{"compound": "amorphous In-Ga-Zn oxide (In:Ga:Zn = 1:1:2)", "system": "O atom (bonded to 1 In and 2 Ga; 3.48 Å from the defect) at an O vacancy (charge 0; the missing O was bonded to 2 Ga and 1 Zn; nearest metals Zn at 1.5 Å, Ga at 1.8 Å, Ga at 2.1 Å, Zn at 3.1 Å and Zn at 3.3 Å)", "method": "r2SCAN", "remark": "not checked against measurements; a learned potential made the glass; includes a lasting rearrangement of the glass; with the core hole its sign may differ", "initial-state O 1s core-level binding energy shift relative to the O average in the defect-free film [eV]": 0.18, "initial-state O 1s core-level binding energy shift relative to the same atom in the defect-free structure [eV]": -0.60}
{"compound": "amorphous InGaZnO_x (In/Ga/Zn molar ratio 3/2/1)", "system": "O atom (of a hydroxyl; neighbours Zn at 1.97 Å (which has 5 O), Zn at 2.16 Å (4 O), In at 2.22 Å (6 O); H at 0.984 Å; 0.98 Å from the defect) at interstitial H (charge +1; as a hydroxyl; nearest metals Zn at 2.4 Å, In at 2.5 Å, Zn at 2.5 Å, Ga at 2.6 Å and Zn at 2.7 Å)", "method": "r2SCAN with half a core hole", "remark": "such values missed their lab check; a learned potential made the glass", "shift in the O K-edge absorption threshold with respect to the same atom without the defect [eV]": 2.41, "O K-edge absorption centroid shift relative to the same atom without the defect [eV]": 1.43}
{"compound": "rupture of the Si–N bond of Si(OSiH₃)(NH₂)₂-NHSiH₃ (a model cluster for silicon oxynitride) by a water molecule with the aid of NH₃ in aqueous solution", "system": "microsolvated by 3 extra waters, 1 mol/L etchant, associative route", "method": "ωB97M-V/SMD//B3LYP-D4", "remark": "this method missed its lab check", "Gibbs free energy of the reactant complex relative to the separated reactants at 25 °C [kJ/mol]": 25.2, "ΔG‡(TS1) vs. separated reactants (Si–O formation, 25 °C) [kJ/mol]": 50.3, "ΔG(INT1, adduct) at 25 °C relative to separated reactants [kJ/mol]": 47.6, "G(INT2, adduct) − G(separated reactants) at 25 °C [kJ/mol]": 47.2, "ΔG(INT3, adduct) vs. separated reactants at 25 °C [kJ/mol]": -4.4, "G(TS4) − G(separated reactants) for H transfer at 25 °C [kJ/mol]": 49.1}
{"compound": "aminated monoclinic HfO₂(001) with 3.8 bridging NH₂ and 3.8 bridging OH per square nanometre", "system": "gain peak (mostly the symmetric N-H stretch of weakly hydrogen-bonded NH2 bonded to two Hf) in the infrared difference spectrum (after less before, reacting groups only, field normal to the surface, 20 cm-1 line width) of the step N-H* + HfCl4 → N-HfCl3* + HCl, computational cell 1.1 nm² in area", "method": "r2SCAN+rVV10", "remark": "not checked against measurements; the product may have lower forms", "increase in infrared intensity per cell (equivalent single line of the same height) [km/mol]": 21}
{"compound": "W_Hf near the interface of monolayer WSe₂ capped with amorphous HfO₂", "system": "distance to interface 1 = 3.4 Å, in a-HfO₂, O coordination number 6", "method": "HSE06+D3(BJ)", "remark": "one site in one model", "M_tot (spin) for charge state -1 [μ_B]": 1, "distance from the W atom to its nearest bonded neighbor, O, in the -1 charge state [angstrom]": 1.996, "partial charge of the tungsten atom from intrinsic atomic orbitals, charge state -1 [e]": 1.33, "largest Hirshfeld-projected spin on any one atom, an W atom, charge state -1 [μ_B]": 0.94}
{"compound": "HF-dosed β-Si₃N₄(10-10) with 4.5 nm⁻² NH₂ and 4.5 nm⁻² NH, at HF coverage 6.0 nm⁻²", "system": "periodic surface cell, 1.32 nm² in area", "method": "RPBE//r2SCAN+rVV10", "vacuum potential energy step change from the unmodified surface, relative to the deep-slab potential [eV]": -0.02}
{"compound": "Si", "system": "Coᵢ–Sn_Si, charge +1, S = 1, approximately C2v symmetry", "method": "PBEsol on HSE06 geometries", "net spin magnetization summed over all Co sites [electrons]": 1.31, "net spin magnetization summed over all Si sites [electrons]": 0.69, "net spin magnetization summed over all Sn sites [electrons]": 0.01}
{"compound": "Ge_In defect near the interface between amorphous HfO₂ and the amorphous In₃GaZn₂O₈ beneath it", "system": "distance to interface 2 = 0.7 Å, in a-In₃GaZn₂O₈, O coordination number 6", "method": "HISS", "remark": "one site in one model; one charge is only metastable; the glass itself may hold the carrier; the same calculation in HSE06 missed its lab check", "ε(+1/-1) − E_VBM, a-In₃GaZn₂O₈ [eV]": 3.88, "ε(0/-1) − E_VBM, a-In₃GaZn₂O₈ [eV]": 3.33}